DFT results

NaInP2S6 (Fdd2)
functional: r2SCAN + spin-orbit coupling
energy separation of the spin-split valence bands: 19 meV
valence-band spin-splitting coefficient α: 0.17 eV Å
conduction-band spin splitting: 0.00 meV

InIrBr6 (C2)
functional: r2SCAN + spin-orbit coupling
energy separation of the spin-split valence bands: 36 meV
conduction-band spin splitting: 8 meV
spin-splitting parameter α of the conduction band: 0.05 eV Å

stannite Cu2ZnSiS4 (I-42m)
functional: r2SCAN + spin-orbit coupling
energy separation of the spin-split valence bands: 0.00 meV
valence-band spin-splitting coefficient α: 0.06 eV Å
conduction-band spin splitting: 0.00 meV

morinite (NaCa2Al2(PO4)2(OH)F4·2H2O)
functional: r2SCAN + spin-orbit coupling
energy separation of the spin-split valence bands: 0.00 meV
valence-band spin-splitting coefficient α: 0.00 eV Å
conduction-band spin splitting: 0.00 meV
spin-splitting parameter α of the conduction band: 0.00 eV Å

C14H11Cl2NO (Cc)
functional: r2SCAN + spin-orbit coupling
energy separation of the spin-split valence bands: 0.00 meV
conduction-band spin splitting: 0.00 meV

KCu7S4 (P1)
functional: r2SCAN + spin-orbit coupling
energy separation of the spin-split valence bands: 10 meV
valence-band spin-splitting coefficient α: 0.20 eV Å
conduction-band spin splitting: 0.00 meV

ordered In0.125Ga0.875N (Cm)
functional: r2SCAN + spin-orbit coupling
energy separation of the spin-split valence bands: 0.00 meV
conduction-band spin splitting: 0.00 meV

monoclinic lanthanum scandium borate (C2/c)
functional: r2SCAN + spin-orbit coupling
energy separation of the spin-split valence bands: 0.00 meV
valence-band spin-splitting coefficient α: 0.00 eV Å
conduction-band spin splitting: 0.00 meV
spin-splitting parameter α of the conduction band: 0.00 eV Å

LiPb2InO6 (R3)
functional: r2SCAN + spin-orbit coupling
energy separation of the spin-split valence bands: 10 meV
conduction-band spin splitting: 0.00 meV
spin-splitting parameter α of the conduction band: 0.06 eV Å

C24H18N10O10 (P-1)
functional: r2SCAN + spin-orbit coupling
energy separation of the spin-split valence bands: 0.00 meV
valence-band spin-splitting coefficient α: 0.00 eV Å
conduction-band spin splitting: 0.00 meV
spin-splitting parameter α of the conduction band: 0.00 eV Å

Rb3Rh2IrSe6 (C2/m)
functional: r2SCAN + spin-orbit coupling
energy separation of the spin-split valence bands: 0.00 meV
valence-band spin-splitting coefficient α: 0.00 eV Å
conduction-band spin splitting: 0.00 meV
spin-splitting parameter α of the conduction band: 0.00 eV Å

CaPb2P2 (P6_3/mmc)
functional: r2SCAN + spin-orbit coupling
energy separation of the spin-split valence bands: 0.00 meV
valence-band spin-splitting coefficient α: 0.00 eV Å
conduction-band spin splitting: 0.00 meV
spin-splitting parameter α of the conduction band: 0.00 eV Å

platinum(IV) pyrophosphate (PtP2O7) (P-1)
functional: r2SCAN + spin-orbit coupling
energy separation of the spin-split valence bands: 0.00 meV
valence-band spin-splitting coefficient α: 0.00 eV Å
conduction-band spin splitting: 0.00 meV
spin-splitting parameter α of the conduction band: 0.00 eV Å

C13H12N4O7 (P-1)
functional: r2SCAN + spin-orbit coupling
energy separation of the spin-split valence bands: 0.00 meV
valence-band spin-splitting coefficient α: 0.00 eV Å
conduction-band spin splitting: 0.00 meV
spin-splitting parameter α of the conduction band: 0.00 eV Å

LiTlO (Pmmn)
functional: r2SCAN + spin-orbit coupling
energy separation of the spin-split valence bands: 0.00 meV
valence-band spin-splitting coefficient α: 0.00 eV Å
conduction-band spin splitting: 0.00 meV
spin-splitting parameter α of the conduction band: 0.00 eV Å

Cs4H2ClF (Imma)
functional: r2SCAN + spin-orbit coupling
energy separation of the spin-split valence bands: 0.00 meV
valence-band spin-splitting coefficient α: 0.00 eV Å
conduction-band spin splitting: 0.00 meV
spin-splitting parameter α of the conduction band: 0.00 eV Å

ζ-vanadia
functional: r2SCAN + spin-orbit coupling
energy separation of the spin-split valence bands: 0.00 meV
valence-band spin-splitting coefficient α: 0.00 eV Å
conduction-band spin splitting: 0.00 meV
spin-splitting parameter α of the conduction band: 0.00 eV Å

KSbBr2F4 (P4_2/m)
functional: r2SCAN + spin-orbit coupling
energy separation of the spin-split valence bands: 0.00 meV
valence-band spin-splitting coefficient α: 0.00 eV Å
conduction-band spin splitting: 0.00 meV
spin-splitting parameter α of the conduction band: 0.00 eV Å

RbLiSnSe3 (P21/m)
functional: r2SCAN + spin-orbit coupling
energy separation of the spin-split valence bands: 0.00 meV
valence-band spin-splitting coefficient α: 0.00 eV Å
conduction-band spin splitting: 0.00 meV
spin-splitting parameter α of the conduction band: 0.00 eV Å

indium oxide chloride (InOCl) (Pmmn)
functional: r2SCAN + spin-orbit coupling
energy separation of the spin-split valence bands: 0.00 meV
valence-band spin-splitting coefficient α: 0.00 eV Å
conduction-band spin splitting: 0.00 meV
spin-splitting parameter α of the conduction band: 0.00 eV Å

TlH3F4 (R-3c)
functional: r2SCAN + spin-orbit coupling
energy separation of the spin-split valence bands: 0.00 meV
valence-band spin-splitting coefficient α: 0.00 eV Å
conduction-band spin splitting: 0.00 meV
spin-splitting parameter α of the conduction band: 0.00 eV Å

LiAgZn2F6 (C2/c)
functional: r2SCAN + spin-orbit coupling
energy separation of the spin-split valence bands: 0.00 meV
valence-band spin-splitting coefficient α: 0.00 eV Å
conduction-band spin splitting: 0.00 meV
spin-splitting parameter α of the conduction band: 0.00 eV Å

Ca2GaVO6 (P21/c)
functional: r2SCAN + spin-orbit coupling
energy separation of the spin-split valence bands: 0.00 meV
valence-band spin-splitting coefficient α: 0.00 eV Å
conduction-band spin splitting: 0.00 meV
spin-splitting parameter α of the conduction band: 0.00 eV Å

NaBaPdH3 (P6_3/mmc)
functional: r2SCAN + spin-orbit coupling
energy separation of the spin-split valence bands: 0.00 meV
valence-band spin-splitting coefficient α: 0.00 eV Å
conduction-band spin splitting: 0.00 meV
spin-splitting parameter α of the conduction band: 0.00 eV Å